Simulation summary

Crystal	Space group	System	Method	Remark	Result
TiAl2	Pmmn	(100) surface, 7.7 Å film	DFT-PBEsol	-	density of states within about 0.2 eV of the Fermi energy 0.886 states/eV per atom
La5NS4	I4/mmm	-	r2SCAN+SOC	-	density of states within about 0.2 eV of the Fermi energy 0.444 states/eV per atom
In2 La2 Pd1	#12	-	r2SCAN+SOC	-	density of states within about 0.2 eV of the Fermi energy 0.706 states/eV per atom
Nb1 Ru1 Ta2(110) surface	#225	11.3-Å-thick slab	DFT-PBEsol	-	density of states within about 0.2 eV of the Fermi energy 0.882 states/eV per atom
Ag1 Au2 Zn1(11$\bar{2}$0) surface	#166	8.6-Å-thick slab	DFT-HSE06	doubtful	density of states within about 0.2 eV of the Fermi energy 0.207 states/eV per atom
Ga1 Hf2 Ni2	-	(101) slab, about 12 Å thick, orientation given in the ordered crystal's axes, with cobalt in place of the outermost nickel	DFT-HSE06	-	density of states within about 0.2 eV of the Fermi energy 0.468 states/eV per atom
Ni1 Rh4	#166	-	WC	-	density of states within about 0.2 eV of the Fermi energy 1.448 states/eV per atom; near-E$_F$ spin polarization -13.13 %; largest local spin magnetic moment μ$_{spin}$ 0.545 Bohr magnetons
Au2 Nb3	#139	-	DFT-PBEsol	-	density of states within about 0.2 eV of the Fermi energy 0.690 states/eV per atom
Au2 Ge2 Sc1 Y1(11$\bar{2}$0) surface	#156	6.5-Å-thick slab	r2SCAN+D3(BJ)+SOC	-	density of states within about 0.2 eV of the Fermi energy 0.359 states/eV per atom
LaYRuPd	F-43m	(110) surface, 7.4 Å film	DFT-HSE06	-	density of states within about 0.2 eV of the Fermi energy 0.407 states/eV per atom
Ni4 Rh3	-	(001) slab, approximately 12 Å thick, {100} in cubic notation, with ruthenium replacing the outermost rhodium	DFT (LDA)	-	density of states within about 0.2 eV of the Fermi energy 1.805 states/eV per atom; near-E$_F$ spin polarization -17.40 %; largest local spin magnetic moment μ$_{spin}$ 0.543 Bohr magnetons
Ir1 Sr1 Zn2	#166	-	OFR2	-	density of states within about 0.2 eV of the Fermi energy 0.565 states/eV per atom; mean carrier speed at the Fermi energy 4.248 10⁵ m/s
Au1 Ba1 Mg1(10$\bar{1}$0) surface	#189	14.0-Å-thick slab	DFT-HSE06	-	density of states within about 0.2 eV of the Fermi energy 0.642 states/eV per atom
Al3 Mg1 Ru2	#123	-	DFT-r2SCAN	-	density of states within about 0.2 eV of the Fermi energy 0.200 states/eV per atom
Bi1 Ca1 Cu1	#129	-	DFT-HSE06	-	density of states within about 0.2 eV of the Fermi energy 0.060 states/eV per atom
Pt2 Rh2 Ti3(001) surface	#12	18.8-Å-thick slab	DFT-r2SCAN	-	density of states within about 0.2 eV of the Fermi energy 0.723 states/eV per atom